{"compound": "4H-SiC", "system": "Mn_Si, 4H host, h site of the Si sublattice, -2 charge state, spin-5/2, near-C3v symmetry", "method": "DD-PBE0 on HSE06 geometries", "net unpaired spin on all carbon atoms combined [electrons]": 0.40, "net unpaired spin on all manganese atoms combined [electrons]": 4.24, "net unpaired spin on all silicon atoms combined [electrons]": 0.36}